Simulation summary

formula; symmetry; theory; result
VCoP2; Pmc2_1; r2SCAN; "field gradient Vzz (V) -4.43 ×10²¹ V/m²; field gradient's asymmetry (V) 0.78; quadrupole coupling size (V) 5.57 MHz; highest NQR line (V) 1.12 MHz; field gradient Vzz (Co) 3.05 ×10²¹ V/m²; field gradient's asymmetry (Co) 0.08"
Pd2InSi; P2_1/c; r2SCAN; "field gradient Vzz (In) -8.02 ×10²¹ V/m²; field gradient's asymmetry (In) 0.60; quadrupole coupling size (In) 150 MHz; highest NQR line (In) 24.2 MHz; field gradient Vzz (Si) 3.19 ×10²¹ V/m²; field gradient's asymmetry (Si) 0.54"
Li2AgBr2Cl; Cmc2_1; r2SCAN+rVV10; "field gradient Vzz (Li) -0.031 ×10²¹ V/m²; field gradient's asymmetry (Li) 0.17; quadrupole coupling size (Li) 0.030 MHz; highest NQR line (Li) 0.015 MHz; field gradient Vzz (Ag) -0.61 ×10²¹ V/m²; field gradient's asymmetry (Ag) 0.90"
BaSb2Cl12; P1; r2SCAN+rVV10; "field gradient Vzz (Ba) -7.34 ×10²¹ V/m²; field gradient's asymmetry (Ba) 0.50; quadrupole coupling size (Ba) 41.9 MHz; highest NQR line (Ba) 21.8 MHz"
Rb2Cd3(SO4)3(OH)2·2H2O; Cmc2_1; r2SCAN; "field gradient Vzz (Rb) 3.37 ×10²¹ V/m²; field gradient's asymmetry (Rb) 0.52; quadrupole coupling size (Rb) 10.9 MHz; highest NQR line (Rb) 5.68 MHz"
olivine Fe2SiS4; -; r2SCAN; "field gradient Vzz (Si) -0.44 ×10²¹ V/m²; field gradient's asymmetry (Si) 0.28"
C2H8Cl2N4NiS2; Cc; r2SCAN+rVV10; "field gradient Vzz (Ni) 6.14 ×10²¹ V/m²; field gradient's asymmetry (Ni) 0.91; quadrupole coupling size (Ni) 24.1 MHz; highest NQR line (Ni) 13.6 MHz"
HfZrRh; Cmcm; r2SCAN; "field gradient Vzz (Hf) 6.62 ×10²¹ V/m²; field gradient's asymmetry (Hf) 0.15; quadrupole coupling size (Hf) 540 MHz; highest NQR line (Hf) 115 MHz; field gradient Vzz (Zr) 3.51 ×10²¹ V/m²; field gradient's asymmetry (Zr) 0.08"
Y16Mg3Ni4Al; R3m; r2SCAN; "field gradient Vzz (Mg) 0.19 ×10²¹ V/m²; field gradient's asymmetry (Mg) 0.56; quadrupole coupling size (Mg) 0.916 MHz; highest NQR line (Mg) 0.260 MHz; field gradient Vzz (Al) 0.08 ×10²¹ V/m²; field gradient's asymmetry (Al) 0.00"
NaNpVCl6; P-31c; r2SCAN+U; "field gradient Vzz (Na) -0.038 ×10²¹ V/m²; field gradient's asymmetry (Na) 0.00; quadrupole coupling size (Na) 0.095 MHz; highest NQR line (Na) 0.047 MHz; field gradient Vzz (V) -0.46 ×10²¹ V/m²; field gradient's asymmetry (V) 0.00"
scheelite-type YCrO4; -; r2SCAN+U; "field gradient Vzz (Y) -1.53 ×10²¹ V/m²; field gradient's asymmetry (Y) 0.00; field gradient Vzz (Cr) -4.38 ×10²¹ V/m²; field gradient's asymmetry (Cr) 0.00; quadrupole coupling size (Cr) 15.9 MHz; highest NQR line (Cr) 7.95 MHz"
BaSr2AlO; P4/mmm; r2SCAN+rVV10; "field gradient Vzz (Ba) -9.32 ×10²¹ V/m²; field gradient's asymmetry (Ba) 0.32; quadrupole coupling size (Ba) 53.2 MHz; highest NQR line (Ba) 27.1 MHz; field gradient Vzz (Sr) -10.0 ×10²¹ V/m²; field gradient's asymmetry (Sr) 0.06"
Au6InSn; I4/mmm; r2SCAN; "field gradient Vzz (In) -10.6 ×10²¹ V/m²; field gradient's asymmetry (In) 0.00; quadrupole coupling size (In) 197 MHz; highest NQR line (In) 32.9 MHz; field gradient Vzz (Sn) -13.8 ×10²¹ V/m²; field gradient's asymmetry (Sn) 0.00"
C7H10I2N2OSe; P-1; r2SCAN+rVV10; "field gradient Vzz (O) -14.5 ×10²¹ V/m²; field gradient's asymmetry (O) 0.41; quadrupole coupling size (O) 8.99 MHz; highest NQR line (O) 2.62 MHz; field gradient Vzz (Se) 44.7 ×10²¹ V/m²; field gradient's asymmetry (Se) 0.85"
Rb3TiCl4F2; I4/mmm; r2SCAN+U+rVV10; "field gradient Vzz (Ti) -3.23 ×10²¹ V/m²; field gradient's asymmetry (Ti) 0.00; quadrupole coupling size (Ti) 19.3 MHz; highest NQR line (Ti) 4.14 MHz; field gradient Vzz (Cl) 4.74 ×10²¹ V/m²; field gradient's asymmetry (Cl) 0.14"
Zr4SiAs; P4/mcc; r2SCAN; "field gradient Vzz (Zr) 1.95 ×10²¹ V/m²; field gradient's asymmetry (Zr) 0.45; quadrupole coupling size (Zr) 8.30 MHz; highest NQR line (Zr) 2.40 MHz; field gradient Vzz (Si) 4.83 ×10²¹ V/m²; field gradient's asymmetry (Si) 0.00"